cubic diamond (carbon), S$_{C}$-S$_{C}$, charge -1, spin 1/2, about Cs symmetry, nucleus: C with 3 C at 1.52 to 1.55 Å and 1 S at 2.10 Å, 2.1 Å from the atom with the most spin
functional: PBEsol on HSE06 geometries
¹³C Fermi contact term a: 58.9 MHz
anisotropic ¹³C HFC A$_{aniso}$ (A∥ = A$_{iso}$ + 2A_aniso): 10.1 MHz
integrated spin magnetization in the atom's Voronoi volume: 0.087 electrons

SiH$_{3}$SiH$_{2}$ adsorbed on Rh(111) with an F precoverage of 9.9 nm⁻², 1.01 nm² cell
functional: optB88-vdW//rev-vdW-DF2
remark: the same calculation in rev-vdW-DF2 missed its lab check on clean surfaces
ΔE$_{form}$ (ref. SiH$_{4}$(g) and H$_{2}$(g)): -2.14 eV